Simulation summary

transition-state theory on optB88-vdW//r2SCAN+rVV10 (no better than guessing on published processes) gives the initial uptake of SiH2I2 with no inhibitor on Si(100)-(2×1), with one H on each dimer atom versus methylated amorphous SiO2 (a model of SiOCH), with 2.8 Si-CH3 and 1.4 OH per nm² (p_precursor = 10 Pa) (remark: r2SCAN+rVV10 missed its lab check on sticking probabilities; first steps on ideal surfaces, not a film's selectivity; one patch of a glass that a learned potential made; the limits are for a further step that takes 1 s or no time; the slab may have a lower form; this approach missed its lab check on selectivity; uptake on H-terminated Si is rough) a lower limit of log₁₀[r_uptake(H-terminated Si)/r_uptake(SiOCH)] at 250 °C of -6.4, a lower limit of log₁₀[r_uptake(H-terminated Si)/r_uptake(SiOCH)] at 400 °C of -4.6, a lower limit of log₁₀[r_uptake(H-terminated Si)/r_uptake(SiOCH)] at 550 °C of -3.4, an upper bound on log10 of the ratio of the uptake rate on H-terminated Si to that on SiOCH at 250 °C of -4.4, an upper bound on log10 of the ratio of the uptake rate on H-terminated Si to that on SiOCH at 400 °C of -3.0 and an upper bound on log10 of the ratio of the uptake rate on H-terminated Si to that on SiOCH at 550 °C of -2.1.